DFT results

Q: What does r2SCAN+rVV10 give for NiAs-type magnesium selenide?
A: The shear modulus is 21 GPa and the Young's modulus E is 57 GPa.

Task: estimate the r2SCAN result for Mn6PtSi (P-6m2).
Answer: shear modulus 61 GPa and Young's modulus E 151 GPa

Q: What does r2SCAN+U give for NiBaTeO6 (P312, No. 149)?
A: The shear modulus is 48 GPa and the Young's modulus E is 124 GPa.

Task: estimate the r2SCAN result for intermetallic Ir4CuIn4 (Imm2, No. 44).
Answer: shear modulus 45 GPa and Young's modulus E 123 GPa